Crystal  Space group  Theory  Energy gap at the r²SCANh level [eV]  Offset of the lowest direct bandgap above the fundamental bandgap with the r2SCANh hybrid functional [eV]
iron(II,III) oxide  Imma  r2SCANh  0.28  0.16
LiMnGa2O5  C2/m  r2SCANh  2.58  0.00